Computed values

Within PBEsol, InMnVF₆ (No. 149) (-1.2% uniaxial strain along [11-20]) is found to have a net magnetization of 0.78 μ_B/atom.

Mg₃PdAu₅Zn₃ (No. 44) was studied in HSEsol, where its D(E) averaged from about 0.4 eV below to about 0.4 eV above EF equals 0.223 states/eV per atom.